| crystal | space group | theory | CBM effective mass [m_e] |
|---|---|---|---|
| C20H34N2NiO10 | P-1 | r2SCAN+rVV10 | 32.00 |